## Cd5MgS4TeSe (Pm)
DFT-HSE06 results
remark: doubtful: it includes the strain energy of another functional's geometry
energy of mixing from Cd5MgS4Se2 and Cd5MgS4Te2 in the Pmm2 structure: 0.723 meV/atom